Task: estimate the HSE result for CsMgCl3·6H2O (#15).
Answer: calculated Eg 6.40 eV